YSc3In2N6 (P2/m) by v2-sregTM => calculated largest gap near E<sub>F</sub> 0.990 eV, calculated HOMO-LUMO energy gap ΔE<sub>HL</sub> 0.990 eV
SnGe<sub>3</sub>O<sub>8</sub> (No. 5), B<sub>Ge</sub> (site 2 of 2), 1 in 6 by BLYP => calculated largest gap near E<sub>F</sub> 2.381 eV, calculated HOMO-LUMO energy gap ΔE<sub>HL</sub> 0.570 eV
RaB2PbO6 (R-3), Zn substituting for B, 1 in 8 by DD-PBE0 (remark: doubtful: the run may have ended in a false, metastable or unconverged electronic or spin state) => calculated largest gap near E<sub>F</sub> 2.608 eV, calculated HOMO-LUMO energy gap ΔE<sub>HL</sub> 0.000 eV
In4Al3P5Sb2 (Cm) by SG4 => calculated largest gap near E<sub>F</sub> 0.500 eV, calculated HOMO-LUMO energy gap ΔE<sub>HL</sub> 0.500 eV